First-principles data

Within r2SCAN, a Zn atom (bonded to 5 O at 1.99 to 2.17 Å) in amorphous In-Ga-Zn oxide (In:Ga:Zn = 1:4:1) (defect-free, quenched sample 7) (remark: such values missed their lab check; a learned potential made the glass; the sign means little, as η is near 1) is found to have a ⁶⁷Zn NMR quadrupolar coupling parameter C_Q of -8.8 MHz and a quadrupole asymmetry parameter η of 0.97. A lithium atom occupying a silicon lattice site in NbSi2 (space group P6222) was studied in r2SCAN, where its Li Bader charge equals 0.82 e, its Li magnetic moment equals 0 μ_B, its relaxation volume ΔV_rel equals 2.3 Å3, its minimum Li-Si distance equals 2.53 angstrom and its minimum Li-Nb distance equals 2.68 angstrom. Within r2SCAN ΔSCF on r2SCAN+rVV10 geometries, an Al atom (bonded to N, and to 3 Rh of the surface) of intact adsorbed AlH3(NMe3) on clean Rh(111) (1.01 nm⁻² coverage) (remark: not checked against measurements; partly dissociated, with a bond stretched by over 18%) is found to have a core-level Al 2p3/2 binding-energy shift (relative to Al bonded to 3 H and N in gaseous AlH3(NMe3), after adding the adsorbate-free surface's work function) of -0.01 eV, an initial-state part of the Al 2p3/2 shift (relative to Al bonded to 3 H and N in gaseous AlH3(NMe3), after adding the adsorbate-free surface's work function) of 2.98 eV and a final-state (screening) part of the Al 2p3/2 shift (relative to Al bonded to 3 H and N in gaseous AlH3(NMe3), after adding the adsorbate-free surface's work function) of -2.99 eV. Within HSE06, Sn on Ge's site next to interstitial H in diamond-cubic Ge (space group Fd-3m) (at the measured lattice, charge 0, spin 1/2, about C3v symmetry, nucleus: Ge with 1 H at 1.64 Å, 3 Ge at 2.45 Å and 1 Sn at 2.84 Å, 2.84 Å from the atom with the most spin) (remark: this charge is never the stable one; sensitive to the k-mesh) is found to have a Voronoi atomic spin population ρ of 0.029 electrons, a s-orbital spin population in the atom's PAW sphere of -0.004 electrons, a spin-up minus spin-down p occupation in the atom's PAW sphere of -0.028 electrons and a d-orbital spin population in the atom's PAW sphere of 0.030 electrons. Within transition-state theory on r2SCAN+rVV10, the reaction O-H* + (O)2HfCl2* → (O)3HfCl* + HCl (later ligand exchange; following O-H* + HfCl4 → O-HfCl3* + HCl and then O-H* + O-HfCl3* → (O)2HfCl2* + HCl; the grafted Hf is bonded to two O and one OH of the surface) on hydroxylated α-Al2O3(0001), with 15.3 bridging OH per nm² (1.37 nm² cell) (remark: this method missed its lab check on barriers; a lower path may exist; may be largely strain; the products lie above the transition state; the saddle may be that of another motion) is found to have a log10 k (k in s⁻¹) at 100 °C of -11.8, a log10 k (k in s⁻¹) at 200 °C of -6.3, a log10 k (k in s⁻¹) at 300 °C of -2.6 and a log10 k (k in s⁻¹) at 400 °C of -0.1. Within LC-ωPBE-D3(BJ)/SMD//B3LYP-D4, the HF-mediated scission of the Si–O bond of Si(CH2OH)(OH)2-OSiH3, a cluster model of a low-κ film or a silane monolayer, in water (plus 3 explicit H2O, etchant conc. 1 M, proceeding associatively) (remark: this method missed its lab check) is found to have a free energy of the pre-reaction complex with respect to the isolated reactants at 25 °C of 21.2 kJ mol⁻¹, a Gibbs free energy change at 25 °C from the separated reactants to transition state 1 (Si-F bond-forming step) of 54.2 kJ mol⁻¹, a Gibbs free energy at 25 °C of adduct intermediate Int1 referenced to the infinitely separated reactants of 42.5 kJ mol⁻¹, a Gibbs free energy of TS2 (2 H transfers) relative to the separated reactants at 25 °C of 41.5 kJ mol⁻¹, a Gibbs free energy of the second intermediate (adduct) relative to the separated reactants at 25 °C of 39.8 kJ mol⁻¹ and a ΔG(TS3, Si–O cleavage) vs. separated reactants at 25 °C of 45.5 kJ mol⁻¹. A germanium atom occupying a lanthanum lattice site in hexagonal La2O3 (charge -2, spin 1/2, about C1 symmetry, nucleus: O with 1 Ge at 1.94 Å and 3 La at 2.37 to 2.55 Å, 1.94 Å from the atom with the most spin) was studied in DD-PBE0 on HSE06 geometries (remark: this charge is never the stable one), where its ¹⁷O Fermi contact term equals -7.34 MHz, its ¹⁷O dipolar hyperfine coupling T (A∥ = a_iso + 2T) equals -10.0 MHz, its eQV_zz/h at the ¹⁷O nucleus equals -2.66 MHz and its Voronoi atomic spin population ρ equals 0.072 electrons. Within HSE06 on r2SCAN geometries, an In atom (bonded to 6 O at 2.11 to 2.33 Å) in amorphous indium gallium zinc oxide with an atomic ratio of In:Ga:Zn = 4:1:1 (undefected host, quenched structure no. 5) (remark: such values missed their lab check, which had only other elements; a learned potential made the glass; the sign means little, as η is near 1) is found to have a ¹¹⁵In NQCC (C_Q) of -95 MHz. An O atom (bonded to 3 Ga; 1.62 Å from the defect) at an O vacancy holding two H (charge +2; as one H on metal and a hydroxyl; the missing O was bonded to 2 In and 1 Ga; nearest metals Ga at 1.9 Å, In at 2.3 Å, In at 2.4 Å, In at 3.4 Å and Ga at 3.5 Å) in a-InGaO (In:Ga = 1:2) was studied in r2SCAN (remark: such values missed their lab check; a learned potential made the glass; includes a lasting rearrangement of the glass), where its ¹⁷O QCC (C_Q) equals 3.52 MHz and its quadrupole asymmetry parameter η equals 0.74. Within r2SCAN+rVV10, a single W adatom on bare CoSi2(111), ending in a Si-Co-Si trilayer is found to have a d_min(adatom–Co) at the saddle point of the lowest-energy hopping path of 2.16 angstrom, a Δz from the clean surface's topmost atom, at the saddle point of the hop with the lowest activation energy of 1.30 angstrom, a Bader charge at the transition state of the lowest-barrier hop of 0.23 e and an absolute Hirshfeld spin moment of the adatom at the saddle point of the easiest hop of 1.40 μ_B. Within r2SCAN+rVV10, pyrrole adsorbed on bare monoclinic ZrO2(-111) (coverage 0.75 per nm², intact) is found to have a length of the shortest adsorbate-to-surface C-Zr bond of 2.98 angstrom, a shortest N-H···O hydrogen bond length, from adsorbate H to acceptor O of 1.76 angstrom, a largest change in nitrogen-hydrogen bond length on adsorption of 0.030 angstrom, a largest change in d(C–C) from the free to the adsorbed molecule of 0.015 angstrom and a largest change in carbon-nitrogen bond length on adsorption of -0.012 angstrom. Within ωB97M-V/SMD//B3LYP-D4, aqueous-phase scission of the niobium–oxygen bond in NbO(OH)2-ONbO(OH)2 (a molecular model for Nb2O5) by HF (3 additional explicit water molecules, 1 M etchant, pathway in which the metal first binds the incoming group) (remark: this method missed its lab check; includes the metal's uptake of water; the metal may hold too few waters; forms with a further bridge, which can be much lower, were left out) is found to have a free energy of the pre-reaction complex with respect to the isolated reactants at 25 °C of -26.4 kJ mol⁻¹, a G(TS1) − G(separated reactants) for Nb–F bond formation with H transfer at 25 °C of -15.5 kJ mol⁻¹, a G(intermediate) − G(separated reactants) at 25 °C (bond intact, new non-aqua ligand on the metal) of -67.5 kJ mol⁻¹, a ΔG_TS2 relative to the free reactants (Nb-O breaking, T = 25 °C) of -30.3 kJ mol⁻¹ and a ΔG(separated reactants → product complex) at 25 °C of -40.0 kJ mol⁻¹. OC(O)CCO_ads on iridium (100) was studied in rev-vdW-DF2, where its net Bader charge of the adsorbate equals -0.63 e, its adsorption-induced work function change at a coverage of one adsorbate per 1.19 nm² equals 0.23 eV and its ω_max of the adsorbate (harmonic) equals 2088 cm⁻¹. Within harmonic transition-state theory on r2SCAN+rVV10//rev-vdW-DF2, the reaction Ru(EtCp)(dmpd)* → Ru(CH3C(CH2)CHC(CH2)CH2)(EtCp)* + H* on Ru(10-15) precovered with 5.9 CO per nm² (1.69 nm² cell, dmpd: 2,4-dimethylpentadienyl) (remark: the same calculation in rev-vdW-DF2 missed its lab check on clean surfaces' barriers; may be too fast, as any rise to the separated fragments isn't counted) is found to have a log10 of the forward rate constant in s⁻¹ at 200 °C of 6.8, a log10 of the forward rate constant in s⁻¹ at 300 °C of 7.9 and a log10 of the forward rate constant in s⁻¹ at 400 °C of 8.7. Cl substituting for Cu at the coincidence interface of Al-terminated θ-CuAl2(001) with N-terminated WC-type TaN(0001) (one solute atom per 1.08 nm², matched at 3:15 surface cells, rotated by 15°, TaN strained by 0.1% and -3.7%) was studied in PBEsol (remark: the same calculation in r2SCAN missed its lab check; an idealized interface, with no sites tried inside the TaN; the fracture surfaces are metastable; may depend strongly on the coverage; the conductor would break within itself first), where its change in Griffith work of interfacial separation per solute atom (Rice-Wang, negative if embrittling), solute on the CuAl2 fracture surface equals -1.61 eV. Ruthenium replacing tantalum at the 71-degree mixed (1/2)⟨111⟩ dislocation in Ta (space group Im-3m) (Burgers vector b = 1/2⟨111⟩, ξ = ⟨111⟩, glide on (110), linear defect density of 1 per 8.5 Å) was studied in r2SCAN on PBEsol geometries (remark: this method missed its lab check), where its binding energy to the dislocation (positive = attractive) equals 0.32 eV.